Simulation summary

With HSE06 on r2SCAN geometries, we obtain for a Zn atom (bonded to 4 O at 1.87 to 2.13 Å) in a-InGaZnO4 (cooling rate 270 K/ps) (pristine, quenched model 5) (remark: such values missed their lab check; a learned potential made the glass) a C_Q(⁶⁷Zn) of 25.8 MHz.